## Zr3Al (Pm-3m)
EAM (force field) results
energy of mixing from Zr and Al in the Fm-3m structure: 35.99 meV/atom